Ta3AlB8 (tantalum aluminum boride) in P6/mmm / r²SCAN (remark: without LO-TO splitting) / highest optical phonon frequency at Γ: 892 cm-1
RbInO2 (rubidium indium oxide) in R-3m, lattice fixed to that of KInO2 / r²SCAN (remark: without LO-TO splitting) / highest optical phonon frequency at Γ: 516 cm-1